Calculated properties

We ran r²SCAN on orthorhombic InNi$_{2}$Y$_{2}$(041) surface [Cmmm] (without spin polarization) and found that its work function is 3.6 eV.

We ran r2SCAN+U on triclinic copper tungstate (remark: without scattering by spins) and found that its r2SCAN+U phonon thermal conductivity in the a direction at 300 K from Boltzmann transport theory is 5.44 W m⁻¹ K⁻¹, its b-axis lattice thermal conductivity κ$_{l}$ at T = 300 K from Boltzmann transport theory at the r²SCAN+U level is 8.42 W m⁻¹ K⁻¹, its c-axis lattice thermal conductivity at 300 K from the Boltzmann transport equation with r2SCAN+U is 4.73 W m⁻¹ K⁻¹, its largest eigenvalue of κ$_{lat}$ (r2SCAN+U, phonon BTE, T = 300 K) is 9.29 W m⁻¹ K⁻¹ and its average lattice thermal conductivity of the isotopically pure crystal at 300 K (BTE, r2SCAN+U) is 6.46 W m⁻¹ K⁻¹.

We ran r2SCAN+rVV10 on monoclinic ZnAg$_{2}$SiO$_{4}$(010) surface [Pc] and found that its E$_{surf}$ is 0.8 J/m².

We ran Boltzmann equation in r2SCAN+rVV10 on tetragonal SnMgP$_{2}$ [I$\bar{4}$2d] and found that its max-to-min anisotropy ratio of the phonon thermal conductivity at 300 K from r²SCAN BTE calculations is 1.13, its lattice thermal conductivity along the least conductive direction at 300 K (BTE, r2SCAN) is 17.92 W m⁻¹ K⁻¹, its mean fractional phonon linewidth ⟨Γ/ω⟩ at T = 300 K from vdW-corrected r²SCAN is 0.8 % and its κ$_{l}$,avg (300 K, phonon BTE, r2SCAN) is 18.70 W m⁻¹ K⁻¹.